DFT results

According to DFT (r2SCAN), Ba1 H1 Mg1 P1 (P6_3mc, #186) (biaxially strained by -2% in the (0001) plane) (remark: without LO-TO splitting) has a highest optical phonon frequency at Γ of 1200 cm^-1.

At the BEEF-vdW level, N1 Zr2 (P-3m1, #164) shows a heat of formation of -1.16 eV per atom.

According to r2SCAN+D3(BJ), Al4 Ru1 Zr5 (P4/mmm, #123) has a mean atomic volume of 18.7 Å3/atom.

At the DFT (PBEsol) level, CaYCuSe3 (Cmcm) shows an electron effective mass of 0.81 m_e.

According to hybrid DFT (HSE06), Ag7 Sn1 (Fm-3m, #225) has a lowest ω_opt(Γ) (< 0 if imaginary) of 65.15 cm^-1.

At the PET-OMAD-S (machine-learned potential) level, IrRu3 (P63/mmc) shows an elastic-constant Debye temperature T_D of 498.4 K.

According to DFT (PBEsol), Cs1 In2 O2 Rb1 (Cm, #8) has an electron effective mass of 0.41 m_e.

According to rVV10, Bi1 Ga2 Sb1 Se4 Te2 (Cm, #8) (at the lattice parameters of In2BiSbSe4Te2) has a lowest ω_opt(Γ) (< 0 if imaginary) of 27.57 cm^-1.

According to HISS, B1 Hf3 N1 (R3m, #160) has an average DOS within approximately ±0.2 eV of the Fermi level of 0.441 states/eV per atom.

According to DFT (r2SCAN), Cd4 Sr1 Y1 (I-4m2, #119) has a heat of formation of -0.23 eV per atom.

According to LAK, K1 S1 Se1 Y1 (R3m, #160) has a mean atomic volume of 27.9 Å3/atom.

According to DFT (PBEsol), MgCrO2 (P4/mmm) (remark: not the ground state) has an isotropic aggregate V_P of 7.360 km/s, a transverse elastic wave velocity in the polycrystal of 4.196 km/s and an elastic-constant Debye temperature T_D of 653.0 K.

At the DFT (PBEsol) level, CuSnBi (F-43m) (at 4.5 GPa) shows a mean atomic volume of 22.4 Å3/atom.

At the DFT (PBEsol) level, B2 Mg1 S2 Se2 (Cm, #8) shows a low-frequency dielectric constant of 13.2.

At the DFT (r2SCAN) level, As1 Ga1 In1 P1 (P-4m2, #115) (ε = +1.5% along [001], all other strain components zero) (remark: without LO-TO splitting) shows a highest optical phonon frequency at Γ of 343 cm^-1.

According to PBEsol+DMFT, BaRuPb2O6 (R-3) has a maximum dynamically screened moment of a d shell in the paramagnetic state of 1.374 μB and a largest unscreened (instantaneous) d-shell local moment of 2.093 μB.

According to hybrid DFT (HSE06), Ca3 Se4 Sn1 (P4/mmm, #123) (biaxially strained by -0.8% in the (001) plane) has an out-of-plane strain ε_⊥ for the (001) orientation of 0.263 %.

At the r2SCAN+SOC level, Bi2 In3 (P-3m1, #164) (at the lattice parameters of In3Sb2) shows an average DOS within approximately ±0.2 eV of the Fermi level of 0.469 states/eV per atom.

At the SOGGA level, As2 K1 Na1 Zn2 (P-3m1, #164) shows an electron effective mass of 0.05 m_e.

According to DFT (r2SCAN), Al2 Ga2 Sr1 Zn2 (R-3m, #166) has an average DOS within approximately ±0.2 eV of the Fermi level of 0.306 states/eV per atom.

According to DFT (r2SCAN), Mo2 Ni1 Pt1 (Pmmm, #47) has a ρ(300 K) of 18.4 μΩ cm.

According to PET-OMat-S (machine-learned potential), Ir1 Ni3 Ru5 (P31m, #157) has a C44 of 112.7 GPa, a polycrystalline Poisson's ratio ν (Hill average) of 0.276, an isotropic aggregate V_P of 5.914 km/s, a transverse elastic wave velocity in the polycrystal of 3.288 km/s and an elastic-constant Debye temperature T_D of 462.6 K.

At the SevenNet-l3i5+D3(BJ) (machine-learned potential) level, Ge1 Hf2 O8 Si1 (C222, #21) shows a mean atomic volume of 11.9 Å3/atom.

According to PET-OMat-S (machine-learned potential), Cs2 O5 P2 S1 (Imm2, #44) (+2% equibiaxial strain in (001), other strain components zero) has a ΔE vs. the undeformed cell of 1.820 meV per atom and a mean in-plane stress (negative in compression) of 0.535 GPa.

At the r2SCAN+D3(BJ)-ATM level, Al2 Hf1 O6 Zn1 (R3, #146) shows a heat of formation of -3.06 eV per atom.

According to r2SCAN+SOC, rock-salt indium nitride (uniaxially strained by +1.5% along [110]) has a ΔE vs. the undeformed cell of 2.438 meV per atom and a stress along the uniaxial loading direction (positive for tension) of 4.074 GPa.

According to hybrid DFT (HSE06), IrSb (P63/mmc) has an average DOS within approximately ±0.2 eV of the Fermi level of 0.358 states/eV per atom and an average band velocity magnitude at E_F of 10.10 10⁵ m/s.

At the DFT (PBEsol) level, B1 C3 Mn8 (P422, #89) shows a heat of formation of -0.10 eV per atom.

According to r2SCAN+rVV10, CrSe2 (R-3m) has a mean atomic volume of 20.8 Å3/atom.

At the PET-OMAD-S (machine-learned potential) level, As1 B2 Sb1 (P-4m2, #115) shows a mean atomic volume of 15.6 Å3/atom.

According to hybrid DFT (HSE06), Be3 Hg1 Te4 (P-43m, #215) (+3% equibiaxial strain in (110), other strain components zero) has a calculated minimum direct energy gap of 1.690 eV.

At the DFT (r2SCAN) level, Ba4MgZn3Al2 (Cm) shows an average distance from Zn to its 3 nearest neighbors of 2.657 angstrom and an average distance from Mg to its 3 nearest neighbors of 2.861 angstrom.